Computed values

N12 predicts that Rb$_{4}$HfTe$_{4}$ (110) (space group I$\bar{4}$2m, no. 121) (20.9 Å film) (remark: doubtful: it includes the strain energy of another functional's geometry) has a surface formation energy of 0.15 J m⁻².
r2SCAN predicts that Y$_{2}$FeC$_{2}$ (001) (space group C2/m, no. 12) (22.5 Å film) (remark: doubtful) has a surface formation energy of 1.95 J m⁻².
r2SCAN predicts that Ru$_{2}$CoNi$_{2}$Al$_{5}$ (110) (space group P4/mmm, no. 123) (6.2 Å film) has a surface formation energy of 2.13 J m⁻².
HSE06 predicts that Mg$_{4}$Bi$_{3}$ (space group I$\bar{4}$3d, no. 220) has a bulk modulus K of 46 GPa.
LDA gives Hf2TiPt9 (space group P4/mmm) an electronic density of states near the Fermi level (within about 0.4 eV) of 0.436 states/eV per atom.
MACE-MPA-0+D3(BJ) (machine-learned potential) gives P replacing Te (PTe) (site 2 of 5) in MgHg$_{5}$SeTe$_{5}$ (space group P1, no. 1) (1 in 15) a substitutional energy of 0.68 eV.
r2SCAN gives Na substituting for In (6-fold site) in In3Se4 (space group R-3m) (1 in 12) (remark: doubtful: it includes the strain energy of another functional's geometry) a substitutional energy of -1.43 eV.
r2SCAN predicts that SrCd6Zn2Ag2 (space group Amm2) has a computed energy gap of 0.00 eV.
TM gives PtPd$_{3}$Te$_{8}$ (10$\bar{1}$0) (space group P$\bar{3}$m1, no. 164) (10.5 Å film) an electronic density of states near the Fermi level (within about 0.2 eV) of 0.372 states/eV per atom.
HSE06 predicts that Ta replacing Nb (Ta$_{\mathrm{Nb}}$) in Nb$_{2}$V$_{3}$Rh (space group P6$_{3}$/mmc, no. 194) (1 in 12) has an electronic density of states near the Fermi level (within about 0.4 eV) of 0.689 states/eV per atom.
r2SCAN gives SrPtZn (space group P-6m2) a cell parameter a of 4.337 angstrom and a lattice parameter c of 4.357 angstrom.
r2SCAN+D3(BJ)-ATM predicts that Pd$_{7}$AlGe$_{2}$ (space group I4/mmm, no. 139) has a volume per atom of 15.5 A^3/atom.
N12 predicts that ordered MgS$_{0.8}$Se$_{0.2}$ (space group I4/mmm, no. 139) has a computed largest energy gap near the Fermi level of 2.757 eV and a computed HOMO-LUMO gap of 2.757 eV.
r2SCAN gives Hf replacing Zr (HfZr) in ZrTi$_{2}$N$_{3}$ (space group P$\bar{3}$m1, no. 164) (1 in 8) an electronic density of states near the Fermi level (within about 0.4 eV) of 0.384 states/eV per atom.
HISS predicts that Nb2V3Al (space group P63/mmc) has an electronic density of states near the Fermi level (within about 0.4 eV) of 0.779 states/eV per atom.
SevenNet-l3i5 (machine-learned potential) predicts that TaNbN2 (space group Imm2) has a bulk modulus K of 282 GPa.